Computed values

[r2SCAN+rVV10] La2ThB6C3 (R-3m): calculated energy gap = 0.00 eV
[r2SCAN meta-GGA] AcPdAu (P6₃/mmc, No. 194): electron-phonon resistivity at 300 K = 30.5 μΩ cm